Calculated properties

Crystal & Space group & Case & Theory & Thermopower S with 1e+18 carriers/cm³ at 600 K [uV/K] & Thermopower S with 1e+19 carriers/cm³ at 600 K [uV/K] & Thermopower S with 1e+20 carriers/cm³ at 600 K [uV/K] & Thermopower S with 1e+21 carriers/cm³ at 600 K [uV/K] \\
\hline
tetragonal strontium gallium tantalate (Sr$_{2}$GaTaO$_{6}$) & I4/m & holes & r2SCAN+SOC & 800 & 602 & 404 & 210 \\